Simulation summary

At the DFT (r2SCAN) level, the cubic LaNiBi(100) surface (space group F-43m, No. 216) (outermost layer a half-occupied layer of Ni, subsurface LaBi) shows a shift of the outer Ni atoms toward the vacuum, relative to the slab midplane of -0.85 Å.